{"formula": "Ga2GeS", "sg": "I-42d", "xc": "HISS", "atomic volume [A^3/atom]": 22}
{"formula": "Na2TaBiO6", "sg": "R3", "case": "-1.6% biaxial strain in the (0001) plane", "xc": "rev-vdW-DF2", "atomic volume [A^3/atom]": 12}